First-principles data

When a (001)-oriented film of Ti2Co (t_film ≈ 10 Å, surface ∥ parent {100}_cubic, outermost Ti → V) is calculated with PBEsol+SOC, the calculated electronic band gap is 0.00 eV.
When the neutral Ti_Al defect (site 1 of 3) in Ti4TaAl5 in P2/m, No. 10 (relative to the pure elements, supercell of 30 atoms) is calculated with PBEsol, the formation energy E_f is 0.82 eV.
We ran r2SCAN on Sc4BiSbS2 in C2/c, No. 15 and found that its enthalpy of formation is -1.48 eV per atom.
When LaRhPF in P4/nmm, No. 129 is calculated with PBEsol+DMFT, the max. long-lived d moment (PM state) is 0.091 Bohr magnetons and the largest instantaneous d-shell magnetic moment is 1.216 Bohr magnetons.
We ran r2SCAN on a (001)-oriented Pt5P2 surface in C2/c, No. 15 (7.3 Å thin film) and found that its mean nearest-neighbour (NN) spacing is 2.260 Å, its vertical distance between the film's topmost and bottommost nuclei is 5.827 Å and its shortest interatomic distance d_min is 2.202 Å.
When the neutral V_Lu defect in LuF3 (lutetium fluoride) in Pm-3m, No. 221 (periodic cell with 32 atoms) is calculated with PBEsol, the net spin magnetic moment per cell is 3 Bohr magnetons and the maximum spin magnetic moment on a single atom is 0.445 Bohr magnetons.
When a neutral Sn vacancy (site 1 of 3) in HfSn3S8 in Pm (24-atom cell) is calculated with optB88-vdW (remark: doubtful), the net spin magnetic moment per cell is 0.215 Bohr magnetons and the maximum spin magnetic moment on a single atom is 0.037 Bohr magnetons.
We ran HSE06 on the neutral V_Si defect in LuPd2Si2 in I4/mmm, No. 139 (relative to the pure elements, supercell of 25 atoms) (remark: doubtful: it includes the strain energy of another functional's geometry) and found that its formation energy E_f is 2.12 eV.
We ran MS0 on K2FeCuC6N6 in P-1 and found that its maximum spin magnetic moment on a single atom is 0.730 Bohr magnetons.
When a (11-20)-oriented Mn4AuC2As surface in P-6m2, No. 187 (7.4 Å thin film) is calculated with r2SCAN+rVV10, the magnetization M is 1.48 μB/atom.
When a (001)-oriented CoI2O6 surface in P21, No. 4 (9.3 Å thin film) is calculated with PBEsol, the magnetization M is 0.33 μB/atom.
When Co substituting for Ni in Ba2IrNiO6 in Fm-3m (1 in 4) is calculated with TASK, the net spin magnetic moment per cell is 21.02 Bohr magnetons and the maximum spin magnetic moment on a single atom is 2.924 Bohr magnetons.